Simulation summary

According to GGA-PBE, the AlO₄ScZn (11-20) surface (R3m) (4.8 Å film) (remark: doubtful: it includes the strain energy of another functional's geometry) has a γ_surf of 1.41 J m-2. According to PET-OMAD-S (machine-learned potential), the N₅Sc₄Y (100) surface (C2/m) (4.7 Å film) has a γ_surf of 3.19 J m-2.